Computed values

When substitutional Fe on the Zn site (FeZn) in anti-bixbyite Zn$_3$N$_2$ (substitution level 1/24) is calculated with r²SCAN, the cell length a is 9.717 angstrom, the mean distance between the dopant and its 4 nearest neighbours is 2.113 angstrom and the change in average atomic volume is 0.040 %.
When ordered Zr$_{0.5}$Ti$_{0.5}$As in P6$_3$mc is calculated with GAM (remark: doubtful: it includes the strain energy of another functional's geometry), the heat of formation is -0.45 eV atom⁻¹.
When a neutral Se vacancy (VSe) (site 3 of 3) in WMo$_3$Se$_3$Te$_5$ in P1 (supercell size: 24 atoms, reference: pure elements) is calculated with rVV10 (remark: doubtful: it relaxed to a cell whose proportions differ from the given one's by over 8%), the formation energy is 3.08 eV.
When substitutional N on the C site (NC) in Y$_6$In$_2$C in Fm$\bar{3}$m (substitution level 1/4) is calculated with MS1, the DOS within ~0.4 eV of E$_F$ is 0.708 states/eV per atom.
We ran GGA-PBEsol on MgCd$_2$Se$_3$ in Cc and found that its average electron effective mass is 0.11 m_e.
When the (10-10) surface of Pb3Sn3S2Se4 in P-3m1 (3.6 Å film) is calculated with HSE, the valence band maximum below the vacuum level is 4.90 eV.
We ran HSE03 on an InBi$_3$Te$_4$(1 0 0) slab in I4/mmm (thickness t = 16.0 Å) and found that its theoretical energy band gap is 0.00 eV.
When substitutional Cl on the O site (ClO) in α-PbO$_2$ (substitution level 1/16) is calculated with r²SCAN, the cell length a is 5.099 angstrom, the unit-cell parameter b is 6.120 angstrom, the lattice parameter c is 5.595 angstrom, the mean distance between the dopant and its 3 nearest neighbours is 2.579 angstrom and the change in average atomic volume is 6.030 %.